First-principles data

## (11-20)-oriented NiAgCu<sub>4</sub>Al<sub>2</sub> surface [#160], 4.1 Å film
r2SCAN+rVV10 results
remark: doubtful: it includes the strain energy of another functional's geometry
E<sub>surf</sub>: 1.66 J m-2

## (100)-oriented Cs<sub>4</sub>RhO<sub>4</sub> surface [#87], 4.3 Å film
DFT (r2SCAN) results
remark: not the ground state
E<sub>surf</sub>: 0.35 J m-2

## (100)-oriented GaSb surface [#119], 10.9 Å film
DFT-PBEsol results
E<sub>surf</sub>: 0.39 J m-2

## Pd7CuP2 [I4/mmm], (100) surface, 3.9 Å film
DFT-PBEsol results
E<sub>surf</sub>: 1.44 J m-2

## (101)-oriented RhNi<sub>2</sub>Zn<sub>3</sub> surface [#123], 11.0 Å film
hybrid DFT (HSE06) results
remark: doubtful: it includes the strain energy of another functional's geometry
E<sub>surf</sub>: 2.04 J m-2

## (001)-oriented Pt<sub>2</sub>SnBi surface [#59], 14.8 Å film
PET-OMAD-S (machine-learned potential) results
E<sub>surf</sub>: 0.56 J m-2

## (100)-oriented BeZnS<sub>2</sub> surface [#33], 9.3 Å film
r2SCAN+D3(BJ) results
E<sub>surf</sub>: 0.73 J m-2

## (110)-oriented ScAgZnAl surface [#216], 4.5 Å film
r2SCAN+SOC results
E<sub>surf</sub>: 1.26 J m-2

## (10-10)-oriented Ca<sub>3</sub>Zn<sub>2</sub>Ga surface [#164], 13.3 Å film
BEEF-vdW results
remark: doubtful: it includes the strain energy of another functional's geometry
E<sub>surf</sub>: 0.83 J m-2

## (110)-oriented Nb<sub>5</sub>Pd<sub>4</sub>As<sub>4</sub> surface [#87], 22.2 Å film
vdW-DF2 results
remark: doubtful: it includes the strain energy of another functional's geometry
E<sub>surf</sub>: 0.98 J m-2

## (0001)-oriented NbNi<sub>3</sub> surface [#166], 19.2 Å film
DFT (r2SCAN) results
E<sub>surf</sub>: 2.27 J m-2

## (001)-oriented LaRuSn surface [#12], 5.0 Å film
DFT (r2SCAN) results
E<sub>surf</sub>: 0.70 J m-2